First-principles data

rev-vdW-DF2 run on surface reaction BN(ads) → B(ads) + N(ads) on Si-terminated NbSi₂(101̄2) (remark: not checked against measurements; the surface itself rearranges) finished: reaction energy (each species adsorbed separately) = -0.08 eV
r2SCAN molecular dynamics run on rearranged form of amorphous Si3N4 with F and NH, recoil ejection of NH from the surface, kick along the outward normal to the group NH as a whole, which has 2 N-Si bonds to the surface and whose N lies 0.68 Å below the highest atom, 1.16 nm² cell at 0 K (remark: not checked against measurements; a learned potential made the glass) finished: outward kinetic energy left to the NH once it has escaped (estimated after a recoil of 8.585 eV) = 0.04 eV, outward kinetic energy left to the NH once it has escaped (estimated after a recoil of 9.057 eV) = 0.99 eV, outward kinetic energy left to the NH once it has escaped (estimated after a recoil of 9.901 eV) = 2.18 eV
r2SCAN + Boltzmann transport with a constant relaxation time run on Pd₃Ca₂Ge [#166], relaxed using the r2SCAN functional (remark: this method missed its lab check on Hall coefficients for a constant mean free path; a component's sign depends on the scattering that is assumed) finished: ordinary weak-field Hall coefficient at 295 K (negative if electron-like) (field along a) = -2.54 ×10⁻¹⁰ m³/C, ordinary weak-field Hall coefficient at 295 K (negative if electron-like) (field along c) = -1.40 ×10⁻¹⁰ m³/C, ordinary weak-field Hall coefficient at 295 K (negative if electron-like) (averaged over directions) = -2.16 ×10⁻¹⁰ m³/C
HSE06 on r2SCAN geometries run on a-InGaZnO (In:Ga:Zn = 3:1:1), Ga atom (bonded to 5 O; to 4 O without the defect; 3.65 Å from the defect) at an O vacancy (charge +2; the missing O was bonded to 1 In and 2 Ga; nearest metals Ga at 2.0 Å, In at 2.1 Å, Ga at 2.3 Å, Zn at 2.7 Å and In at 3.4 Å) (remark: such values missed their lab check; a learned potential made the glass) finished: quadrupole coupling C_Q of ⁷¹Ga = 17.4 MHz